According to r²SCAN+rVV10, Y₂Te₃ (C2/m) has an effective mass of electrons of 0.34 m_0. At the r²SCAN+rVV10 level, C₁₀H₁₀N₄PtS₄ (P-1) shows an effective mass of electrons of 6.50 m_0. According to DFT-r2SCAN, Sr₃Al₂WO₉ (P-3m1) has an effective mass of electrons of 1.50 m_0. According to DFT-r2SCAN, Na₄CuPoO₆ (C2/c) has an effective mass of electrons of 0.74 m_0. At the DFT-r2SCAN level, LiBaInF₆ (P-31c) shows an effective mass of electrons of 0.63 m_0. According to DFT-r2SCAN, quartz-type BPO4 (P3121) has an effective mass of electrons of 0.56 m_0. At the r²SCAN+rVV10 level, Li4I3Br (Pmn21) shows an effective mass of electrons of 0.38 m_0. At the DFT-r2SCAN level, Ca4N2HBr (R-3m) shows an effective mass of electrons of 0.94 m_0. According to r²SCAN+rVV10, Tl2PmYSe4 (P2/m) has an effective mass of electrons of 0.84 m_0. At the r²SCAN+rVV10 level, La₆RhCl₁₁ (C2/m) shows an effective mass of electrons of 6.00 m_0. According to DFT-r2SCAN, KB₄O₆F (Cc) has an effective mass of electrons of 0.64 m_0. According to r²SCAN+rVV10, KPb₂InCl₆ (R3) has an effective mass of electrons of 2.10 m_0.